DFT results

We ran HSE06 on PaCl4 [I41/amd] and found that its electronic permittivity is 3.75, its refractive index is 1.94, its birefringence is 0.135, its reflectance below the gap is 0.102 and its electronic polarisability is 15.0 Å³ per formula unit.